Calculated properties

Zr6NiAl2 in P-62m, hexagonal was studied in r2SCAN, where its density equals 6.00 g/cm³, its energy above competing phases equals 6 meV/atom, its cohesive energy equals 5.47 eV/atom and its states at Fermi level equals 1.10 per eV per atom.
Sc7In8AlSe16 in C2/m, monoclinic was studied in HSEsol, where its volume equals 24 Å³ per atom.
Within r2SCAN, BaPbO2 in C2/c, monoclinic is found to have a density of 7.81 g/cm³, an energy above competing phases of 59 meV/atom and a cohesive energy of 4.67 eV/atom.
Mo5As4 in I4/m was studied in r2SCAN+rVV10, where its bulk modulus equals 167 GPa.
Within r2SCAN, the (010) face of LiBaB3S6 in Cc, monoclinic is found to have a surface energy of 0.5 J/m².
Within r2SCAN, the (12-32) face of MgTi11B24 in R-3m, rhombohedral is found to have a surface energy of 3.4 J/m².
Within r2SCAN, SrSc2O4 in Cmcm, orthorhombic is found to have a bulk modulus of 155 GPa.
Cu2InAlS4 in I-4, tetragonal was studied in r2SCAN, where its volume equals 20 Å³ per atom.